- Li3Rh3GeO8 (R-3m, No. 166): DFT (r2SCAN) distance to the next valence band 0.05 eV